Within HSE06, the (100) surface of Mo2CoB2 (Immm) (6.3 Å film) is found to have a vacuum work function of 4.41 eV.

Within HSE06+D3(BJ), a neutral Se vacancy (site 3 of 3) in Hf2TaS3Se3 (P3m1) (36-atom cell, from the pure elements) (remark: doubtful: it includes the strain energy of another functional's geometry) is found to have an energy of formation of 4.23 eV.

Within PET-OMAD-S (machine-learned potential), AlIn2PAs2 (#119) is found to have a V/N of 25.4 Å^3/atom.

Within r2SCAN+rVV10, the (11-20) surface of ZrNb3Al2C2 (P3m1) (4.7 Å film) is found to have a density of states within about 0.2 eV of the Fermi energy of 0.646 states/eV per atom.

A neutral interstitial F atom (F_i) in Ge15C (#1) (32-atom simulation cell, C-rich chemical potentials) was studied in PBEsol, where its energy of formation equals -1.71 eV.

Within PET-MAD-S 1.6+D3(BJ) (machine-learned potential), a neutral In vacancy (V_In) (site 2 of 5) in GaIn7P6Sb2 (#8) (32-atom supercell, elemental reference states) is found to have an energy of formation of 3.03 eV.

Fe5Si (#10) was studied in LDA, where its total magnetic moment per atom equals 1.31 μB per atom.

Within r²SCAN, Al3Ga2InP6 (#146) is found to have a calculated band-gap energy of 1.86 eV.

The (001) surface of WCr (Imma) (17.0 Å film) was studied in OFR2, where its vacuum work function equals 4.78 eV.

Within EV93, Ta substituting for vanadium (Ta_V) in AuFe4V (#216) (1 of 4 replaced) (remark: doubtful) is found to have a density of states within about 0.4 eV of the Fermi energy of 0.692 states/eV per atom, a degree of spin polarisation around E_F of -16.36 %, a net spin magnetisation per cell of 25.55 Bohr magnetons and a maximum site-projected spin moment of 2.019 Bohr magnetons.

Within r²SCAN, Ti substituting for I in CsIO3 (Pmn21) (1 in 6) is found to have a net spin magnetisation per cell of 1 Bohr magnetons and a maximum site-projected spin moment of 0.513 Bohr magnetons.

MnFe2GeN (#140) was studied in PBEsol, where its total magnetic moment per atom equals 0.24 μB per atom.

ReSnS3Se (#12) was studied in rev-vdW-DF2, where its V/N equals 20.9 Å^3/atom.

A neutral native Ga interstitial (Ga_i) in Ga3In4Sb7 (#119) (28-atom supercell, elemental reference states) was studied in PET-OMat-S (machine-learned potential), where its energy of formation equals 1.16 eV.

Within HSE06, Ag3AsS4 (#31) is found to have an enthalpy of formation of -0.18 eV/atom.

Ag5Zr3(1 1 0) surface (#123) (7.1 Å thick layer) was studied in HSE06, where its calculated band-gap energy equals 0.00 eV.

The (11-20) surface of Ca2AuO2Br (R-3m) (9.4 Å film) was studied in WC, where its E_vac − E_VBM equals 3.99 eV.

Within HSE06, a neutral Sn vacancy (V_Sn) in SnCd4GeO8 (#216) (56-site supercell) (remark: doubtful) is found to have a calculated largest spacing between adjacent energy levels near the Fermi level of 1.047 eV.

Within BEEF-vdW, Sn2Lu(0 0 1) surface (#63) (6.4 Å thick layer) is found to have a density of states within about 0.2 eV of the Fermi energy of 0.767 states/eV per atom.

Ga substituting for Al (site 4 of 4) in TiAg2Al9 (P4/mmm) (2.78% Ga) was studied in r²SCAN, where its density of states within about 0.4 eV of the Fermi energy equals 0.393 states/eV per atom.

Within PBEsol, the (100) surface of Ir8Rh2Co (C2/m) (13.2 Å film) is found to have a calculated band-gap energy of 0.00 eV.

Within r²SCAN, I substituting for Te (next to 3 Cu and 2 Ti) in a sheet of Cu2TiTe3 (8.33% I) is found to have a thickness excluding van der Waals radii of 3.770 Å, a doped-site bond distance d_avg, averaged over the 5 nearest neighbours of 2.852 Å and a ΔA_atom/A_atom of 0.654 %.

RuCr8 (#139) was studied in AM05, where its density of states within about 0.4 eV of the Fermi energy equals 1.028 states/eV per atom.

Within LDA, neutral Fe on the Pt site (Fe_Pt) in PtFe3 (#223) (32-site supercell) is found to have a density of states within about 0.4 eV of the Fermi energy of 0.976 states/eV per atom, a degree of spin polarisation around E_F of -39.91 %, a net spin magnetisation per cell of 69.61 Bohr magnetons and a maximum site-projected spin moment of 2.674 Bohr magnetons.

Within HSE06, Hg substituting for In (Hg_In) in Al3In2Sb5 (#8) (1 of 6 replaced) (remark: doubtful: it includes the strain energy of another functional's geometry) is found to have a substitution energy of 1.10 eV.

Within PBEsol, CsHSe (#11) (remark: without LO-TO splitting) is found to have a highest-frequency Γ mode without LO–TO splitting of 2291 cm^-1.

In2AuPd (#123) was studied in HSE06 (remark: doubtful), where its density of states within about 0.4 eV of the Fermi energy equals 0.223 states/eV per atom.

Within r²SCAN, neutral In on the Al site (In_Al) (3-fold site) in Al2In4N5As (#8) (36-site supercell) is found to have a density of states within about 0.4 eV of the Fermi energy of 0.062 states/eV per atom.

Mg4NbRh5 (P4/mmm) was studied in PET-OMAD-S (machine-learned potential), where its stiffness matrix element C44 equals 74.95 GPa, its VRH Poisson's ratio equals 0.334, its polycrystalline longitudinal elastic wave velocity v_l equals 4.910 km s⁻¹, its transverse sound velocity v_t of the polycrystalline aggregate equals 2.454 km s⁻¹ and its Debye temperature from elastic constants equals 332.8 K.

BaGeP2(1 1 0) surface (#122) (15.2 Å thick layer) was studied in r²SCAN, where its surface formation energy equals 0.49 J/m2.

Ge substituting for Al (Ge_Al) in Al2CuAu6 (#69) (1 of 6 replaced) was studied in r2SCAN+SOC, where its density of states within about 0.4 eV of the Fermi energy equals 0.292 states/eV per atom.

Sr2Ag4SbAs3 (P-4m2) was studied in PBEsol, where its density of states within about 0.4 eV of the Fermi energy equals 0.239 states/eV per atom.